Computed values

Formula & Space group & System & Functional & Result \\
\hline
ZrNbWO6(AsO4) & P42 & start: r²SCAN, carriers: holes & G0W0@r2SCAN & minimum directional hole effective mass (G₀W₀) 0.22 m0; assured hole DOS mass mdh from single-shot GW 3.76 m0; G₀W₀ valence-band complexity factor 26.8; assured hole complexity factor (G0W0) 14.7 \\
SiC & Pbca & start: r²SCAN, carriers: holes & G0W0@r2SCAN & minimum directional hole effective mass (G₀W₀) 0.58 m0; G0W0 hole effective mass along the heaviest direction 2.80 m0; assured hole DOS mass mdh from single-shot GW 1.57 m0; G₀W₀ valence-band complexity factor 1.6; assured hole complexity factor (G0W0) 1.6 \\
CdInSbTe & R3m & start: r²SCAN, carriers: holes & G0W0@r2SCAN & minimum directional hole effective mass (G₀W₀) 0.17 m0; G0W0 hole effective mass along the heaviest direction 0.87 m0; assured hole DOS mass mdh from single-shot GW 0.27 m0; G₀W₀ valence-band complexity factor 1.2; assured hole complexity factor (G0W0) 1.2 \\
Y2Zr4O11 & Cm & start: r²SCAN, carriers: holes & G0W0@r2SCAN & minimum directional hole effective mass (G₀W₀) 1.03 m0; G0W0 hole effective mass along the heaviest direction 7.62 m0; assured hole DOS mass mdh from single-shot GW 2.16 m0; G₀W₀ valence-band complexity factor 2.8; assured hole complexity factor (G0W0) 1.7 \\